Simulation summary

TiNbS$_{4}$ (C2/m, no. 12) by r2SCAN+rVV10 → density 3.85 g/cm3, energy relative to competing phases 24 meV atom⁻¹, cohesive energy E$_{c}$ 5.35 eV/atom, N(E$_{F}$) 0.39 per eV per atom
Ca$_{3}$Pd (Pnma, no. 62) by r²SCAN → density 2.99 g/cm3, energy relative to competing phases 0 meV atom⁻¹, cohesive energy E$_{c}$ 3.01 eV/atom, N(E$_{F}$) 0.59 per eV per atom
Ca$_{2}$MgSb$_{2}$ (Pnma, no. 62) by r2SCAN+rVV10 → density 3.93 g/cm3, energy relative to competing phases -13 meV atom⁻¹, cohesive energy E$_{c}$ 3.43 eV/atom
NbRh3 (I4/mmm) by PBE → density 11.23 g/cm3, cohesive energy E$_{c}$ 6.47 eV/atom, N(E$_{F}$) 1.10 per eV per atom
RbLaO2 (P63/mmc) by r²SCAN → density 5.39 g/cm3, energy relative to competing phases -100 meV atom⁻¹, cohesive energy E$_{c}$ 5.41 eV/atom
RuIrSi (Pnma, no. 62) by r²SCAN → density 13.45 g/cm3, energy relative to competing phases 25 meV atom⁻¹, cohesive energy E$_{c}$ 6.53 eV/atom, N(E$_{F}$) 0.60 per eV per atom
K$_{3}$Na(SO$_{4}$)$_{2}$ (P-3m1, no. 164) by r²SCAN → density 2.73 g/cm3, energy relative to competing phases -4 meV atom⁻¹, cohesive energy E$_{c}$ 4.34 eV/atom; vs measured: density = 2.7 g/cm³ (glaserite (aphthitalite))
LaRhBi (Pnma, no. 62) by r2SCAN+rVV10 → density 10.25 g/cm3, energy relative to competing phases 9 meV atom⁻¹, cohesive energy E$_{c}$ 5.07 eV/atom, N(E$_{F}$) 0.87 per eV per atom
MgHfN2 (R-3m) by r²SCAN → density 8.54 g/cm3, energy relative to competing phases 13 meV atom⁻¹, cohesive energy E$_{c}$ 6.08 eV/atom
Heusler Co2ZrSn (Fm-3m) by PBE → density 8.75 g/cm3, energy relative to competing phases 1 meV atom⁻¹, cohesive energy E$_{c}$ 5.24 eV/atom, N(E$_{F}$) 0.22 per eV per atom; vs measured: density = 8.99 g/cm³ (AlCu2Mn type, X-ray density)
PbSiO4 (Cmcm) by r2SCAN+rVV10 → density 6.56 g/cm3, cohesive energy E$_{c}$ 5.16 eV/atom
Sr$_{3}$Sc$_{2}$O$_{6}$ (I4/mmm, no. 139) by r²SCAN → density 4.51 g/cm3, energy relative to competing phases 35 meV atom⁻¹, cohesive energy E$_{c}$ 6.14 eV/atom
NaMgVO$_{4}$ (R-3, no. 148) by r²SCAN → density 2.80 g/cm3, energy relative to competing phases 9 meV atom⁻¹, cohesive energy E$_{c}$ 5.35 eV/atom
half-Heusler LuPdBi (F-43m) by r2SCAN+rVV10 → density 11.47 g/cm3, cohesive energy E$_{c}$ 4.82 eV/atom, N(E$_{F}$) 0.013 per eV per atom
CeNiSn (Pnma, no. 62) by PBEsol → density 8.64 g/cm3, N(E$_{F}$) 0.94 per eV per atom
Ca$_{2}$Ir (I4/mcm, no. 140) by PBE → density 5.91 g/cm3, energy relative to competing phases 26 meV atom⁻¹, cohesive energy E$_{c}$ 4.01 eV/atom, N(E$_{F}$) 0.58 per eV per atom
NbO$_{2}$F (Pma2, no. 28) by r2SCAN+D4 → density 3.99 g/cm3; vs measured: NbO2F (Pm-3m): density = 4 g/cm³
Sr$_{3}$Cu$_{2}$Au$_{2}$ (Immm, no. 71) by PBE → density 6.87 g/cm3, energy relative to competing phases 16 meV atom⁻¹, cohesive energy E$_{c}$ 3.05 eV/atom, N(E$_{F}$) 0.51 per eV per atom
CsIr$_{2}$Sb$_{2}$ (I4/mmm, no. 139) by r²SCAN → density 9.01 g/cm3, cohesive energy E$_{c}$ 4.40 eV/atom, N(E$_{F}$) 0.28 per eV per atom
ScCu$_{4}$Sn (F-43m, no. 216) by r²SCAN → density 7.97 g/cm3, energy relative to competing phases 98 meV atom⁻¹, cohesive energy E$_{c}$ 4.01 eV/atom, N(E$_{F}$) 0.66 per eV per atom
La$_{2}$Sc$_{2}$Sn$_{2}$C (I4/mmm, no. 139) by PBEsol → density 5.94 g/cm3, N(E$_{F}$) 0.16 per eV per atom
FeOF (Pmmn) by r2SCAN+rVV10 → density 4.63 g/cm3, energy relative to competing phases 81 meV atom⁻¹, cohesive energy E$_{c}$ 4.95 eV/atom; vs measured: FeOF (rutile, P42/mnm): density = 4.55 g/cm³ (single crystal, X-ray density, X-ray cell)
ordered Hf$_{0.5}$Ti$_{0.5}$ (P-6m2, no. 187) by r2SCAN+rVV10 → density 9.52 g/cm3, energy relative to competing phases 64 meV atom⁻¹, cohesive energy E$_{c}$ 5.74 eV/atom, N(E$_{F}$) 0.74 per eV per atom
Ba$_{2}$CdO$_{2}$Br$_{2}$ (C2/m, no. 12) by r2SCAN+rVV10 → density 5.40 g/cm3, energy relative to competing phases -2 meV atom⁻¹, cohesive energy E$_{c}$ 4.40 eV/atom
ErScCl$_{6}$ (R-3, no. 148) by r2SCAN+rVV10 → density 3.51 g/cm3, energy relative to competing phases 29 meV atom⁻¹
alpha-MgCl2 (R-3m) by r2SCAN+rVV10 → density 2.39 g/cm3, energy relative to competing phases -1062 meV atom⁻¹; vs measured: density = 2.325 g/cm³ (hexagonal, observed)
KBaP$_{7}$ (P2$_{1}$/m, no. 11) by r2SCAN+rVV10 → density 2.57 g/cm3, energy relative to competing phases 32 meV atom⁻¹, cohesive energy E$_{c}$ 3.65 eV/atom
Zn3MoN4 (Pmn21) by r²SCAN → density 5.97 g/cm3, energy relative to competing phases -128 meV atom⁻¹, cohesive energy E$_{c}$ 4.01 eV/atom
WIr$_{2}$ (C2/m, no. 12) by r²SCAN → density 21.48 g/cm3, cohesive energy E$_{c}$ 7.71 eV/atom, N(E$_{F}$) 0.548 per eV per atom
Ac$_{2}$ZnGeO$_{6}$ (Fm-3m, no. 225) by r²SCAN → density 9.24 g/cm3, energy relative to competing phases 14 meV atom⁻¹, cohesive energy E$_{c}$ 5.75 eV/atom
RuCeB₂ (Pnma) by PBE → density 8.47 g/cm3, energy relative to competing phases -37 meV atom⁻¹, cohesive energy E$_{c}$ 6.48 eV/atom, N(E$_{F}$) 0.25 per eV per atom
PdInSn (F-43m, no. 216) by r²SCAN → density 8.50 g/cm3, energy relative to competing phases -15 meV atom⁻¹, cohesive energy E$_{c}$ 3.67 eV/atom, N(E$_{F}$) 0.33 per eV per atom